Calculated properties

[ωB97M-V//ωB97X-D3(BJ)] the reactant complex of the gas-phase reaction HfCp2Cl2 + Si(OH)2(OSiH3)2 → Hf(OSi(OH)(OSiH3)2)Cp2Cl + HCl, singlet; second reactant: a molecular model of a geminal silanol; surface modeled: silica (remark: not checked against measurements): enthalpy relative to the separated reactants at 298 K = -42.8 kJ mol⁻¹
[r2SCAN on r2SCAN+rVV10 geometries] (101) surface of α-cristobalite SiO2 with a single-silanol density of 4.9 nm⁻², O atom (in C9H17HfN2O3; bonded to O and C; accepting an H bond from O) of the adsorbed product of the step O-Hf(C5H5)(NMe2)2* + O3 → O-Hf(C5H5)(NMe2)(NMeCH2-OOOH)* (earlier: HfCp(NMe2)3 binds at O-H and loses NMe2 as HNMe2), surface coverage 0.61 nm⁻² (remark: the product may have lower forms): Q_Bader of O (ground state) = -0.56 e
[rev-vdW-DF2] RuCl4(a) + H(a) → RuCl3(a) + HCl(a) on RuAl(100) (Al-terminated) (remark: this method missed its lab check; only an estimate, as no saddle converged): energy barrier measured from the isolated adsorbed reactants = 2.72 eV
[RPBE//rev-vdW-DF2] Mo(C6H6)(CO)2 adsorbed on Mo(110) precovered with 11.4 O per nm², 1.75 nm² cell (remark: the same calculation in rev-vdW-DF2 missed its lab check on clean surfaces; the layer rearranges into a higher form than its reference, and a lower one may exist; the layer has a lower arrangement that the search missed): formation energy relative to Mo(s), CH4(g), H2O(g) and H2(g) = 11.38 eV, change in adsorption energy relative to the clean surface (positive = weaker binding) = 2.43 eV
[hybrid DFT (HSE06)] h-Al2Ti, DFT-r2SCAN optimised structure, a0 < c0 < b0: areal ballistic conductance for transport normal to the (111) plane = 0.415 ×10¹⁵ S/m²
[DFT (r2SCAN)] amorphous In-Ga-Zn oxide (In:Ga:Zn = 1:3:2), O atom (neighbours Ga at 1.86 Å (which has 4 O), Ga at 1.88 Å (4 O), Ga at 1.88 Å (4 O); 2.98 Å from the defect) at an O vacancy holding one H (charge +1; as H on metal; the missing O was bonded to 1 In, 1 Ga and 1 Zn; nearest metals Zn at 1.8 Å, In at 2.2 Å, Ga at 2.7 Å, Zn at 3.3 Å and Zn at 3.7 Å) (remark: not checked against measurements; a learned potential made the glass; without the cell's charged background, about 0.2 eV higher per unit of positive charge; with the core hole its sign may differ): O 1s binding energy shift in the initial-state approximation, relative to the O mean in the pristine film = 0.95 eV, initial-state oxygen 1s core-electron binding energy minus that of the same atom without the defect = 0.26 eV
[HSE06 on r2SCAN+rVV10 geometries] free-standing (001) slab of polar orthorhombic (Pca21) Hf0.5Zr0.5O2 with 6 cation layers, polar along c, alternating Hf/Zr cation planes, 26 Å² surface cell with 1 NH3 added per face, faces named after the polarization direction as cut (remark: not checked against measurements; the film left that phase as it relaxed, and what it became depends on the search): slab energy in excess of the bulk crystal and free NH3 at 0 K, divided by the total area of both surfaces = 0.814 J m-2, excess energy over the bulk monoclinic (P21/c) polymorph and free NH3 molecules at 0 K = 291.2 meV per cation
[DFT (r2SCAN)] Rh [Fm-3m, no. 225], I bound to a monovacancy, equilibrium vacancies, 1 bar I2, compound formation excluded (remark: not checked against measurements): log10 of the equilibrium concentration of dissolved I in atoms per host atom at 100 °C = -38.0, log10 of the equilibrium concentration of dissolved I in atoms per host atom at 400 °C = -23.1, log10 of the equilibrium concentration of dissolved I in atoms per host atom at 800 °C = -16.1
[B2GP-PLYP-D3(BJ)//ωB97X-D3(BJ)] gas-phase dissociative electron attachment e⁻ + AlMe2(OiPr) → AlMe(OiPr) + CH3⁻ (remark: not checked against measurements): thermochemical threshold at 0 K = 3.50 eV
[DFT (r2SCAN)] non-crystalline In–Ga–Zn oxide with [In]:[Ga]:[Zn] = 4:2:3, Zn atom (bonded to 5 O at 2.00 to 2.26 Å), no defects, quench #5 (remark: such values missed their lab check; a learned potential made the glass): ⁶⁷Zn NMR quadrupolar coupling parameter C_Q = 21.0 MHz, EFG asymmetry parameter η = 0.28
[HSE06 on r2SCAN geometries] underdense amorphous InGaZnO4 of density 5.53 g/cm³, Ga atom (bonded to 4 O at 1.81 to 1.88 Å), no defects, quench #6 (remark: such values missed their lab check; a learned potential made the glass; the sign means little, as η is near 1): ⁷¹Ga quadrupolar coupling constant C_Q = 7.9 MHz
[PBE0-D3(BJ)//ωB97X-D3(BJ)] reaction MoO(NH2)2(g) → MoO(NH2)(g) + NH2(g) (remark: not checked against measurements; a ground state's spin is unsure): BDE(0 K) = 3.43 eV
[HSE06 (relaxed in HSE06)] substitutional F at the O site in a-InGaZnO with In:Ga:Zn = 1:3:6, site average (remark: a learned potential made the glass; not checked against measurements; some of its traps are shallow in r2SCAN, and may ionise in a larger cell): transition level ε(+1/−1) measured down from the CBM = -0.46 eV
[HSE06 on r2SCAN geometries] non-crystalline In–Ga–Zn oxide with [In]:[Ga]:[Zn] = 3:1:1, Ga atom (bonded to 5 O; 3.96 Å from the defect) at an O vacancy holding two H (charge +2; as one H on metal and a hydroxyl; the missing O was bonded to 3 In; nearest metals In at 1.8 Å, In at 2.5 Å, In at 2.7 Å, Zn at 3.3 Å and In at 3.5 Å) (remark: such values missed their lab check; a learned potential made the glass): ⁷¹Ga quadrupolar coupling constant C_Q = 12.9 MHz
[rev-vdW-DF2] bare Ru(0001), band of the antisymmetric N-H stretch of NH2 bonded to two Ru (one mode per cell) at the reacting site after the step NH3 → NH2* + H* (NH3 dissociates at a bond to H), 1.0 nm² cell (remark: such values missed their lab check in r2SCAN+rVV10; the product may have lower forms): harmonic wavenumber = 3385 cm-1
[transition-state theory on RPBE] a single Mo adatom on Co(0001) with Ti in a quarter of its top layer (remark: not checked against measurements; the added element's arrangement is assumed; the prefactor is assumed, and may be tenfold off): adatom-surface atom exchange rate per path at 25 °C = 4.9e-15 s⁻¹, adatom-surface atom exchange rate per path at 100 °C = 1.3e-09 s⁻¹, adatom-surface atom exchange rate per path at 250 °C = 0.0021 s⁻¹, adatom-surface atom exchange rate per path at 400 °C = 5.5 s⁻¹
[scalar-relativistic LDA] pair of neutral In and Os atoms in vacuum, lowest-lying state found, classical elastic scattering, repulsive part of the interaction, vs. relative kinetic energy (remark: not checked against measurements): MTCS at 100 eV = 5.43 Å², MTCS at 300 eV = 3.56 Å², MTCS at 1000 eV = 2.07 Å², MTCS at 3000 eV = 1.18 Å²
[DFT (r2SCAN)] Al2O3 [R-3c, no. 167], corundum structure, uniaxial compression along [2-1-10], all other stress components relaxed: σ_true (compression positive) at compressive strain ε = 0.8% = 3.52 GPa, σ_true (compression positive) at compressive strain ε = 2% = 8.80 GPa, σ_true (compression positive) at compressive strain ε = 4% = 17.6 GPa, σ_true (compression positive) at compressive strain ε = 6% = 26.2 GPa, σ_true (compression positive) at compressive strain ε = 8% = 34.3 GPa, σ_true (compression positive) at compressive strain ε = 10% = 41.3 GPa
[HISS] baddeleyite (O2Zr), molybdenum-on-zirconium substitution (MoZr), spin magnetic moments of 0 and 1 μB in charge states +2 and +1, respectively: generalized coordinate change ΔQ, charge states +2/+1 = 1.67 amu^½ Å, largest atomic displacement between the +2 and +1 charge states = 0.16 Å
[RPBE] Mn substituting for Al at the (211) twin boundary in θ-CuAl2, one solute atom per 0.74 nm² (remark: not checked against measurements): ΔW_sep per solute atom (Rice-Wang), solute at the most stable site of either fracture surface, negative for embrittlement = 0.27 eV
[r2SCAN+rVV10] W(CO)6 on an initially clean TiO2(101) surface, anatase polymorph, associative (non-dissociative) adsorption at 0.86 nm⁻²: closest bonding distance of adsorbate O to surface Ti = 2.57 Å, largest change in W–C bond distance upon adsorption = -0.024 Å
[PBE0-D3(BJ)//ωB97X-D3(BJ)] gas-phase electron–InFI2 collision process yielding the InI2⁺ fragment ion, a neutral F atom and 2 free electrons (remark: not checked against measurements): thermochemical threshold at 0 K = 11.68 eV
[optB88-vdW//rev-vdW-DF2] CH3N(CH2)CH2CH2N(CH3)CH3* → CH3N(CH2)CH2CHN(CH3)CH3* + H* on Co/Si-terminated CoSi(100) (remark: not checked against measurements): reaction energy with each species adsorbed separately = 0.22 eV
[HISS] beta-N4Si3, iridium-on-silicon substitution (IrSi), spin magnetic moments of 1 and 2 μB in charge states 0 and -1, respectively (remark: the spin is unsure; this method missed its lab check): transition level ε(0/−1) measured from the VBM = 3.09 eV, transition level ε(0/−1) measured down from the CBM = 3.53 eV